Compound, Space group, Case, Theory, Transition level above valence band (0/-1) [eV], Transition level below conduction band (0/-1) [eV]
ordered CuIn0.5Al0.5Te2, #121, V_Cu defect, r²SCAN+rVV10 with HSE06 band edges, 0.05, 1.15